compound & space group & functional & result \\
\hline
BaFeGa3 & Pm-3m & r2SCAN & real part of the relative permittivity at 633 nm 5.5; imaginary permittivity ε″ at 633 nm 29 \\
Sr2BiMgO6 & P21/c & r2SCAN & average Sr Bader charge 1.63 e; average Bi Bader charge 2.60 e; average Mg Bader charge 1.77 e; average O Bader charge -1.27 e \\
TaS$_{2}$Br$_{2}$ & P-1 & r²SCAN+rVV10 & E$_{f}$ -0.94 eV/atom \\
Ta$_{6}$MnAl$_{6}$ & R-3m & r2SCAN & Ta–Ta nearest-neighbor distance 2.49 Å; Al–Al nearest-neighbor distance 2.55 Å; nearest-neighbour bond length d(Mn–Al) 2.55 Å; nearest-neighbour bond length d(Ta–Al) 2.85 Å \\
Tl$_{4}$HgBr$_{6}$ & P4/mnc & r²SCAN+rVV10 & in-plane (ab) hole effective mass 0.88 m₀; hole effective mass along [001] 0.48 m₀ \\
SrCo$_{2}$P$_{4}$ & I4/mmm & r2SCAN & CIELAB lightness 71; CIE 1976 a* coordinate 1; CIELAB b* -4; colour coordinate C* (CIELAB) 4 \\
zirconium trisulfide & Cmcm & r²SCAN+rVV10 shifted to the HSE06 gap & refractive index at 589 nm for light polarized along a 2.95; real part of the refractive index for E ∥ b at 589 nm 2.74; refractive index n in the crystallographic c direction at λ = 589 nm 3.11 \\
Ti2IrS6 & C2/m & r²SCAN+rVV10 & C44 27.2 GPa; C55 36.2 GPa; C66 20.8 GPa; C15 15.9 GPa; C25 5.4 GPa; C35 30.9 GPa \\
Na3CePu2Se6 & C2/m & r²SCAN+rVV10 & formation energy relative to the convex hull 0.0 meV/atom; E$_{coh}$ 4.44 eV/atom; theoretical density 6.06 g/cm3; DFT+SOC formation energy -1.811 eV/atom \\
Zn(HSO4)2 & P21/c & r2SCAN & hole effective mass along the b axis 2.6 m₀; hole mass 15° off the a-axis 2.6 m₀; m$_{h}$ at 15° to the (001) plane normal 6.2 m₀ \\
CsTlSiSe$_{3}$ & P-1 & r²SCAN+rVV10 & calculated direct gap E$_{g}$^dir 2.50 eV; calculated electronic band gap E$_{g}$ with SOC included 2.18 eV \\
Zr2CoIrSb2 & Pm & HSE06 & calculated bandgap 1.40 eV \\